- ZrCrP (P4/nmm): r2SCAN nearest-neighbour Cr–P distance 2.49 Å, nearest-neighbour Zr–P distance 2.69 Å
- Ta₄W₃Mo (Pmmm): r2SCAN nearest-neighbour Ta–Mo distance 2.78 Å, nearest-neighbour Ta–W distance 2.79 Å